Np2LiRb3S6 in C2/m
functional: r2SCAN+rVV10
Rb 4p orbital occupancy per atom: 6.0
normalized first moment of the occupied Rb 4p projected density of states about the VBM: -10.64 eV
Np 6d orbital occupancy per atom: 2.3
Np 5f orbital occupancy per atom: 3.9
normalized first moment of the occupied Np 5f projected density of states about the VBM: -0.69 eV
S 3p orbital occupancy per atom: 4.8

BeSrAsH in P3m1
functional: r2SCAN + spin-orbit coupling
Eg (r2SCAN+SOC): 1.84 eV

IrSr2N in I-42d
functional: r2SCAN+rVV10
absorptive part of the interband relative permittivity at 3 eV: 4.3
absorptive part of the interband relative permittivity at 5 eV: 3.6

FeNi3 in R-3m
functional: r²SCAN
product of resistivity and electron mean free path along the least favourable axis: 11.5 ×10⁻¹⁶ Ω m²
spin polarization P of the electric current: 44 %

SrTl2CsCl5 in Immm
functional: r2SCAN+rVV10
dNN(Sr–Cl): 2.73 angstrom
dNN(Tl–Cl): 3.02 angstrom
dNN(Cs–Cl): 3.80 angstrom

MnSnO5P in P-1
functional: HSE06
max. abs. magnetic moment per Mn atom (within atomic spheres): 4.22 μ_B

Ga6RuSr2 in P-3m1
functional: r²SCAN
average Sr Bader charge: 1.31 e
average Ru Bader charge: -0.91 e
average Ga Bader charge: -0.29 e

Zr5CaBa4O15 in I-42m
functional: r2SCAN + spin-orbit coupling
valence-band spin splitting Δv: 0.00 meV
magnitude of the conduction-band spin splitting: 0.00 meV

La6YIn2 in C2/m
functional: r²SCAN
absorptive part of the interband relative permittivity at 3 eV: 8.9
absorptive part of the interband relative permittivity at 5 eV: 5.2

GaCrCo2 in P4/mmm
functional: r²SCAN
electric field gradient Vzz at Co: -2.47 ×10²¹ V/m²
ηQ(Co): 0.00
modulus of the cobalt nuclear quadrupole coupling e²Qq/h: 25.1 MHz
highest pure quadrupole resonance frequency of cobalt: 5.39 MHz
electric field gradient Vzz at Cr: 0.08 ×10²¹ V/m²
ηQ(Cr): 0.00

Ca2YMn3O9 in Pnma
functional: r2SCAN+U
dNN(Mn–O): 1.91 angstrom
dNN(Y–O): 2.27 angstrom
dNN(Ca–O): 2.31 angstrom

Ce4N2Te2S in C2/m
functional: r²SCAN
Te 5s orbital occupancy per atom: 1.7
barycentre of the filled part of the Te 5s band referenced to the Fermi energy: -11.32 eV
Te 5p orbital occupancy per atom: 4.6
barycentre of the filled part of the Te 5p band referenced to the Fermi energy: -2.88 eV
S 3p orbital occupancy per atom: 4.6
barycentre of the filled part of the S 3p band referenced to the Fermi energy: -4.27 eV

beta-MgCl2 in P-3m1
functional: r2SCAN + spin-orbit coupling
valence-band spin splitting Δv: 0.00 meV
α (VB spin splitting): 0.00 eV Å
magnitude of the conduction-band spin splitting: 0.00 meV
conduction-band spin-splitting coefficient α: 0.00 eV Å

C7H15NO4 in P21
functional: r2SCAN+rVV10 shifted to the HSE06 gap
direct absorption onset at α = 1 μm⁻¹: 7.24 eV
theoretical absorption onset relative to the band gap: 0.02 eV
direct absorption onset at α = 10 μm⁻¹: 7.90 eV
direct contribution to the absorption coefficient at 589 nm: 0.00 per μm
η_max of an ideal 0.5 μm thick solar cell (direct transitions only): 0.0 %

PaRbAs2O6 in R-3
functional: r2SCAN shifted to the HSE06 gap
no(589 nm): 1.95
refractive index nc at 589 nm: 1.81

SnRhCuSe4 in Imma
functional: r²SCAN
bulk elastic modulus: 79 GPa

Y6PTe5 in C2/m
functional: r2SCAN+rVV10
dNN(Y–P): 2.72 angstrom
dNN(Y–Te): 3.05 angstrom

Sn3Tl2I8 in C2/m
functional: r2SCAN+rVV10
electric field gradient Vzz at Tl: -5.95 ×10²¹ V/m²
ηQ(Tl): 0.31

BiGaIr2Nb2 in I-42d
functional: r²SCAN
ΔHf: -0.48 eV/atom

Co5Mn2V in I4/mmm
functional: r²SCAN
reflectance (λ = 450 nm): 61 %
reflectance (λ = 550 nm): 60 %
reflectance (λ = 633 nm): 64 %
reflectance (λ = 650 nm): 64 %

MnCd2Br6 in P-31m
functional: r2SCAN+U+rVV10
effective mass of electrons: 0.33 m_e

Ag4MgLa5 in P4/mmm
functional: r²SCAN
g(EF): 0.83 per eV per atom

FeTi3 in Immm
functional: r²SCAN
net magnetization: 0.12 μ_B/atom

Zn2Pd9Cr in P4/mmm
functional: r²SCAN
average volume of chromium atoms by Bader partitioning: 10.6 Å3
average volume of palladium atoms by Bader partitioning: 15.8 Å3
average volume of zinc atoms by Bader partitioning: 11.2 Å3

Zr4Rh in Cc
functional: r²SCAN
electric field gradient Vzz at Rh: 2.84 ×10²¹ V/m²
ηQ(Rh): 0.20

SrNi2Ge in R-3m
functional: r²SCAN
remark: metallic, and in good metals electrons carry most of the heat
Pugh ratio (K/G): 2.24
longitudinal sound velocity: 4.61 km s⁻¹
transverse sound velocity: 2.44 km s⁻¹
average sound velocity: 2.73 km s⁻¹
Debye temperature: 304 K
κph,min: 0.74 W/mK

Ce2BaRb3S6 in C2/m
functional: r2SCAN+rVV10
volume dependence of the magnetic moment, ∂ln m/∂ln V: 0.33
bulk modulus: 38.9 GPa

KCN in R3m
functional: r2SCAN shifted to the HSE06 gap
static index of refraction (electronic only): 1.55
ε∞: 2.39
refractive index at 589 nm: 1.56
birefringence Δn at long wavelengths: 0.190
refractive-index anisotropy at 589 nm: 0.200
Abbe value: 53
experimental value: KCN (Fm-3m): refractive index = 1.41 (single crystal, at 589 nm, 298 K)

AuPt6Rh in P4/mmm
functional: r²SCAN
remark: metallic, and in good metals electrons carry most of the heat
Pugh ratio (K/G): 3.44
longitudinal sound velocity: 4.15 km s⁻¹
transverse sound velocity: 1.90 km s⁻¹
average sound velocity: 2.14 km s⁻¹
Debye temperature: 256 K
κph,min: 0.71 W/mK

RhPt6Ge in Fmmm
functional: r²SCAN
absorptive part of the interband relative permittivity at 0.5 eV: 128
absorptive part of the interband relative permittivity at 0.75 eV: 113
absorptive part of the interband relative permittivity at 1 eV: 77
absorptive part of the interband relative permittivity at 1.25 eV: 59
absorptive part of the interband relative permittivity at 1.5 eV: 47
absorptive part of the interband relative permittivity at 2 eV: 25

C4H8N10O6 in P-1
functional: r2SCAN+rVV10
N 2p orbital occupancy per atom: 3.0
normalized first moment of the occupied N 2p projected density of states about the VBM: -5.50 eV

CuNaAsO4 in P2_1/c
functional: r2SCAN+U
paramagnetic Curie–Weiss temperature: -33 K